Calculated properties

| Crystal | Symmetry | Case | Functional | Remark | γ$_{surf}$ [J m-2] |
|---|---|---|---|---|---|
| SrAu$_2$SnS$_4$(010) slab | I222, orthorhombic | 15.2 Å slab | PBEsol+D3 | doubtful: it includes the strain energy of another functional's geometry | 0.7 |
| ScNiSn(110) slab | F$\bar{4}$3m, cubic | 4.3 Å slab | DFT-PBEsol | - | 1.4 |
| MgCdZnSe$_3$(10$\bar{1}$0) slab | P6$_3$mc, hexagonal | 10.8 Å slab | HISS | doubtful: it includes the strain energy of another functional's geometry | 0.4 |
| vanadium tetraphosphide (VP$_4$) | C2/m, monoclinic | (001)-oriented surface, 9.8 Å slab | MACE-MPA-0 (machine-learned potential) | - | 1.4 |
| Ti$_2$Bi(100) slab | I4/mmm, tetragonal | 8.1 Å slab | PET-MAD-S 1.6 (machine-learned potential) | doubtful: the cells may differ in a second way, such as a distortion that only some of them made, so their differences needn't come from the stated change | 1.3 |
| W$_3$Mo(100) slab | I4/mmm, tetragonal | 6.7 Å slab | PET-OMat-S (machine-learned potential) | - | 3.1 |
| SrCuSF(100) slab | P4/nmm, tetragonal | 9.7 Å slab | DFT-HSE06 | - | 0.6 |
| MnSn | P6/mmm | (10-11) surface, 4.2 Å film | DFT-r2SCAN | - | 1.0 |
| CsPb$_2$Cl$_5$(100) slab | Immm, orthorhombic | 4.3 Å slab | DFT-HSE06 | - | 0.1 |
| Au$_2$Cu(010) slab | Pnma, orthorhombic | 8.0 Å slab | DFT-PBEsol | - | 1.3 |
| YTOS (Y$_2$Ti$_2$O$_5$S$_2$) | I4/mmm, tetragonal | (101)-oriented surface, 11.1 Å slab | DFT-PBEsol | - | 1.0 |
| ZrIrAs(100) slab | Imm2, orthorhombic | 8.3 Å slab | vdW-DF-cx | doubtful: it includes the strain energy of another functional's geometry | 2.0 |
| RbAg$_3$Se$_2$(110) slab | C2/m, monoclinic | 8.3 Å slab | SCAN+rVV10 | doubtful: it includes the strain energy of another functional's geometry | 0.4 |
| YNi$_2$Al$_2$(100) slab | I4/mmm, tetragonal | 8.1 Å slab | DFT-r2SCAN | - | 1.6 |
| MoNiAu$_2$(110) slab | P4mm, tetragonal | 3.9 Å slab | r2SCAN+rVV10 | - | 1.9 |
| MgZn$_2$N$_2$(10$\bar{1}$1) slab | P$\bar{3}$m1, trigonal | 5.1 Å slab | PBEsol+D3 | doubtful: it includes the strain energy of another functional's geometry | 1.7 |
| Ag$_2$Zn$_8$Ga(100) slab | C2/m, monoclinic | 6.7 Å slab | PET-OMat-S (machine-learned potential) | - | 0.8 |
| Mg$_5$STe$_4$(100) slab | I$\bar{4}$m2, tetragonal | 6.7 Å slab | DFT-r2SCAN | doubtful: the cells may differ in a second way, such as a distortion that only some of them made, so their differences needn't come from the stated change | 0.4 |
| La$_4$YGa$_5$(101) slab | P4/mmm, tetragonal | 14.4 Å slab | SOGGA | doubtful: it includes the strain energy of another functional's geometry | 1.3 |
| Cs$_2$ZrCl$_4$Br$_2$(100) slab | C2/m, monoclinic | 12.8 Å slab | MACE-MPA-0 (machine-learned potential) | - | 0.1 |
| LaPt$_3$Al$_2$(110) slab | Cmcm, orthorhombic | 12.7 Å slab | SCAN+rVV10 | doubtful: it includes the strain energy of another functional's geometry | 1.9 |
| HfMoN(101) slab | P4/nmm, tetragonal | 8.8 Å slab | DFT-PBEsol | - | 3.4 |
| PdNiSn$_2$(10$\bar{1}$0) slab | P$\bar{3}$m1, trigonal | 3.5 Å slab | DFT-PBEsol | - | 1.2 |
| RuFeAl$_2$(110) slab | Fm$\bar{3}$m, cubic | 8.3 Å slab | PET-OMat-S (machine-learned potential) | - | 1.9 |
| MgHN(110) slab | Ama2, orthorhombic | 5.3 Å slab | HISS | doubtful: it includes the strain energy of another functional's geometry | 1.0 |
| Fe5Co4Ge | C2/m | (100) surface, 17.2 Å film | DFT-PBEsol | - | 3.1 |
| YRu$_2$CP(100) slab | Cmcm, orthorhombic | 3.7 Å slab | SOGGA | doubtful: it includes the strain energy of another functional's geometry | 2.2 |
| CsYbI3 | Pnma | (001) surface, 12.5 Å film | PET-OMat-S+D3(BJ) (machine-learned potential) | - | 0.3 |
| YNb$_2$O$_6$(010) slab | C2/m, monoclinic | 7.6 Å slab | DFT-r2SCAN | - | 0.9 |
| Rh$_3$Co$_4$(11$\bar{2}$0) slab | R3m, rhombohedral | 3.9 Å slab | DFT-r2SCAN | doubtful | 2.4 |
| SrRhGa3 | I4mm | (100) surface, 10.8 Å film | DFT-PBEsol | - | 1.0 |
| YAl3O6 | C2/c | (001) surface, 10.2 Å film | MACE-MPA-0+D3(BJ) (machine-learned potential) | - | 1.6 |